Simulation summary

compound; space group; case; functional; E_form [eV]
CsC2O2; C2/m; neutral Cs self-interstitial, 40-site supercell, all Δμ = 0 relative to the elemental phases; r²SCAN; 1.07
ScGeSe; P4/nmm; neutral Se vacancy, 24-site supercell, all Δμ = 0 relative to the elemental phases; r²SCAN; 2.29